Calculations on triclinic CsSb2Br7 (P-1) with r2SCAN+rVV10 yield an electron effective mass me* at 27° to [11−1] of 1.3 m0, an electron effective mass me* at 10° to [101] of 2.5 m0 and an effective electron mass at 13° to the b* axis of 4.9 m0. With r2SCAN+rVV10, we obtain for monoclinic sulfuric acid monohydrate ((H3O)HSO4) (P21/c) a conduction-band effective mass at 10° from the normal to the (001) plane of 0.53 m0 and an effective mass of electrons in the plane perpendicular to that direction of 0.55 m0. With r2SCAN+U, we obtain for monoclinic Ag2MgMnO4 (P2/m) an electron m* (∥ b) of 0.67 m0, an electron mass 6° off the a-axis of 3.9 m0 and a conduction-band effective mass at 6° from the normal to the (001) plane of 8.4 m0. Calculations on orthorhombic scandium tantalate (ScTaO4) (Pnc2) with DFT (r2SCAN) yield an electron effective mass along [001] of 0.85 m0, an electron m* (∥ b) of 2.5 m0 and an effective electron mass in the a direction of 3.4 m0.